First-principles data

When PdNi (space group R-3m) (+1.5% biaxial strain in the (0001) plane) is calculated with MEAM (force field), the average volume per atom is 13.4 Å3/atom.
When CsKCl2 (space group Cmcm, orthorhombic) (fixed CsAgCl2 cell) is calculated with GGA-PBEsol, the hole effective mass (harmonic mean over directions) is 1.743 m0.
When Pb2HfTiO6 (space group Fm-3m, cubic) (+1.5% (001) biaxial strain) is calculated with GW (G0W0 from PBE), the calculated electronic band gap is 2.58 eV.
When Al2AsSb (space group P-4m2) is calculated with GGA-PBEsol, the average volume per atom is 26.0 Å3/atom.
When TaWS2Se2 (space group P-6m2, hexagonal) is calculated with PBE+D3(BJ), the average volume per atom is 19.2 Å3/atom.
We ran GGA-PBE on Mo2SiGe3 (space group Amm2, orthorhombic) and found that its enthalpy of formation is -0.22 eV atom⁻¹.
When AgInBi (space group Imm2, orthorhombic) is calculated with GGA-PBEsol, the average volume per atom is 24.0 Å3/atom.
We ran GGA-PBE on InGa2BAs4 (space group P3m1, trigonal) and found that its density of electronic states g(E) within roughly 0.2 eV on either side of the Fermi level is 0.066 states/eV per atom.
When half-Heusler yttrium platinum antimonide (+2% (001) biaxial strain) is calculated with GGA-PBE, the lowest optical-branch frequency at the BZ center (negative for an imaginary mode) is 111.4 cm-1.
We ran GGA-PBE on Ba2ZrPbO6 (space group Fm-3m, cubic) (-2% (001) biaxial strain) and found that its calculated lowest direct bandgap is 2.335 eV.
When ScZnAlO4 (space group R3m) (-3% biaxial strain in the (0001) plane) is calculated with GGA-PBEsol, the lowest optical-branch frequency at the BZ center (negative for an imaginary mode) is 102.9 cm-1.
When MgTi2O4 (space group Fd-3m, cubic) (-1% (001) biaxial strain) is calculated with r²SCAN, the density of electronic states g(E) within roughly 0.4 eV on either side of the Fermi level is 0.434 states/eV per atom, the spin polarization near the Fermi level is 75.37 %, the highest spin magnetic moment among all atomic sites is 0.803 μ_B, the energy difference ΔE with respect to the unstrained lattice is 1.644 meV atom⁻¹ and the average in-plane normal stress (+ tensile, − compressive) is -2.303 GPa.
We ran PET-OMAD-S (machine-learned potential) on Ge3Sn3N8 (space group P-6, hexagonal) and found that its lowest optical-branch frequency at the BZ center (negative for an imaginary mode) is -111.6 cm-1.
When Sn2Mo2N5F5 (space group Pm, monoclinic) ([001], [010] shear strain component = +1.5%) is calculated with GGA-PBEsol (remark: doubtful: the cells may differ in a second way, such as a distortion that only some of them made, so their differences needn't come from the stated change), the energy difference ΔE with respect to the unstrained lattice is -19.99 meV atom⁻¹ and the shearing stress is 0.275 GPa.
When MgZnO2 (space group P3m1, trigonal) (under 10 GPa pressure) is calculated with LDA, the calculated electronic band gap is 1.59 eV. Measurements on Mg0.5Zn0.5O (alloy) find a band gap of 4.5 eV (film).
When WTi3Si2Ge2 (space group Pmm2, orthorhombic) is calculated with r²SCAN, the cell length a is 3.042 Å, the lattice constant b is 8.176 Å, the unit-cell parameter c is 4.937 Å, the D_calc is 7.152 g/cc and the average distance from each atom to its closest neighbor is 2.635 Å.